Calculated properties

PBEsol+DMFT gives rhodium metal (Rh) [No. 166] a largest lasting moment of a d shell in the paramagnet of 0.155 μB, a largest instantaneous moment of a d shell of 1.331 μB and a mass enhancement of the quasiparticles of 1.242.

HSE06+D3(BJ) gives neutral $\mathrm{v_{Te}}$ (site 2 of 4) in Sb$_6$S$_2$Te$_7$ [No. 2] (30-atom cell, chemical potentials of the pure elements) (remark: doubtful: it includes the strain energy of another functional's geometry) a formation energy of 1.4 eV.

r²SCAN gives $\mathrm{As_{P}}$ (site 5 of 7) in gallium aluminum phosphide Ga$_2$Al$_5$P$_7$ [No. 160] (1 out of 21) a lattice constant a of 3.876 Å, a lattice constant c of 66.45 Å, a mean distance from the doped site to its 4 nearest neighbours of 2.432 Å and a change in volume per atom of 0.508 %.

HSE predicts that neutral $\mathrm{v_{Ti}}$ in TiNi$_2$Al intermetallic [No. 194] (32-atom cell, chemical potentials of the pure elements) (remark: doubtful: it includes the strain energy of another functional's geometry) has a formation energy of 4.3 eV.

HSE predicts that neutral $\mathrm{v_{Ba}}$ (site 2 of 2) in barium titanium manganese oxide Ba$_3$Ti$_2$MnO$_9$ [No. 164] (supercell of 30 atoms) has a calculated widest gap near the Fermi level of 0.812 eV, a calculated gap between filled and empty levels of 0.000 eV, a net spin moment of the cell of 6 μB and a largest spin moment on one atom of 2.881 μB.

MACE-MPA-0 (machine-learned potential) gives Sn substituting for Al (site 1 of 3) in GaAl3N2As2 [Pm] (1 in 12) (remark: doubtful: it relaxed to a cell whose proportions differ from the given one's by over 8%) a substitution energy of 1.8 eV.

r²SCAN gives a (110) slab of Pt$_4$PdNi$_5$ intermetallic [No. 123] (film thickness 7.6 Å) a surface energy of 2.2 J/m2.

BEEF-vdW gives 1T-niobium diselenide a density of states within about 0.4 eV of the Fermi level of 0.555 states/eV per atom.

PBEsol+SOC gives Li2MgCoF6 [R3] a largest spin moment on one atom of 2.678 μB and a largest orbital moment on one atom, in size of 0.158 μB.

HSE gives the (100) RbNa$_2$SbO$_4$ surface [No. 121] (film thickness 8.9 Å) a calculated smallest direct gap of 4.151 eV.

GGA-PBEsol predicts that Ti$_2$W$_2$CrMoCo$_{10}$ [No. 44] has a net magnetic moment of 0.1 μB/atom.

r²SCAN predicts that $\mathrm{Ta_{Hf}}$ in MgHf$_2$Ga$_9$ intermetallic [No. 123] (1 out of 8) has a lattice constant a of 4.037 Å, a lattice constant c of 12.52 Å, a mean distance from the doped site to its 12 nearest neighbours of 2.857 Å and a change in volume per atom of -0.366 %.

r²SCAN+rVV10 gives the (100) surface of ScInCrF6 [C2] (5.8 Å film) (remark: doubtful: it includes the strain energy of another functional's geometry) a surface energy of 0.2 J/m2.

HISS+SOC predicts that the strontium scandium silver telluride SrScAgTe$_3$ [No. 11] has a calculated band gap of 1.1 eV.

HSE gives a (11-20) slab of titanium tantalum zinc carbide TiTaZnC (approximately 9 Å thick, indexed in the ordered unit cell, with Zr on the outermost Ti sites) a calculated band gap of 0.0 eV.

MACE-MPA-0 (machine-learned potential) predicts that neutral $\mathrm{v_{Ni}}$ (next to 12 Co) in MnCo$_5$Ni$_2$ intermetallic [No. 123] (32-atom cell, chemical potentials of the pure elements) has a formation energy of 1.8 eV.

SevenNet-l3i5 (machine-learned potential) gives the (010) surface of CuGeNO [Pmc21] (6.7 Å film) a surface energy of 1.2 J/m2.

LDA gives $\mathrm{Cd_{Sn}}$ in 1T-tin disulfide (1 out of 9) (remark: doubtful: it includes the strain energy of another functional's geometry) a substitution energy of 1.6 eV.

GGA-PBEsol gives the (10-10) surface of PdSn [P63/mmc] (3.5 Å film) a density of states within about 0.2 eV of the Fermi level of 0.575 states/eV per atom.

HSE predicts that Zn substituting for Cu in SrLuCuSe3 [Cmcm] (1 in 6) has a calculated widest gap near the Fermi level of 1.947 eV and a calculated gap between filled and empty levels of 0.000 eV.

HSE gives a (110) slab of MgPtAgGa intermetallic [No. 216] (film thickness 6.7 Å) a calculated band gap of 0.0 eV.

r²SCAN gives Pb substituting for Al in Mg6GaAl [P4/mmm] (1 in 4) a lattice constant a of 4.334 Å, a lattice constant c of 8.824 Å, a mean distance from the doped site to its 12 nearest neighbours of 3.155 Å and a change in volume per atom of 1.524 %.

MACE-MPA-0 (machine-learned potential) gives neutral $\mathrm{Si_{i}}$ in lanthanum nickel zinc silicide La$_2$Ni$_3$ZnSi$_4$ [No. 115] (30-atom cell, chemical potentials of the pure elements) a formation energy of 1.7 eV.

PBEsol+SOC gives neutral $\mathrm{Ta_{Ti}}$ in TiTaMoRu intermetallic [No. 216] (supercell of 32 atoms) a density of states within about 0.4 eV of the Fermi level of 0.621 states/eV per atom.

r²SCAN+rVV10 predicts that a (0001) slab of Ir$_4$Ni intermetallic [No. 166] (film thickness 10.7 Å) has a density of states within about 0.2 eV of the Fermi level of 1.482 states/eV per atom.

HSE gives the (10-10) Sc$_3$Ru$_3$BP$_2$ surface [No. 189] (film thickness 16.9 Å) a density of states within about 0.2 eV of the Fermi level of 0.264 states/eV per atom.

r²SCAN predicts that a vanadium-on-Zr substitution in ZrTiZnGa intermetallic [No. 119] (1 out of 8) has a lattice constant a of 4.140 Å, a lattice constant c of 7.748 Å, a mean distance from the doped site to its 12 nearest neighbours of 2.774 Å and a change in volume per atom of -1.839 %.

GGA-PBEsol predicts that Ga substituting for Pt in PtPdNi2Ge4 [Pm] (1 in 4) has a density of states within about 0.4 eV of the Fermi level of 0.358 states/eV per atom.

SevenNet-0 (machine-learned potential) gives neutral $\mathrm{v_{Ca}}$ in CaLaAsSe [No. 160] (28-atom cell, chemical potentials of the pure elements) a formation energy of 3.9 eV.

HSE gives $\mathrm{Zr_{U}}$ in UIr$_2$ intermetallic [No. 227] (1 out of 8) (remark: doubtful) a net spin moment of the cell of 15.31 μB.

GGA-PBEsol predicts that a (100) slab of lanthanum copper phosphide LaCu$_2$P$_2$ [No. 139] (film thickness 3.9 Å) has a density of states within about 0.2 eV of the Fermi level of 0.353 states/eV per atom.

PET-OMAD-S (machine-learned potential) predicts that In$_2$Al$_4$N$_3$P$_3$ [No. 8] has a bulk modulus of 100 GPa.